DFT results

r²SCAN+rVV10 run on In₂MgS₄ (P1̄) finished: E_form = -1.0 eV per atom
r²SCAN+rVV10 run on Ag3Ga3SiSe8 (P-4) finished: E_form = -0.5 eV per atom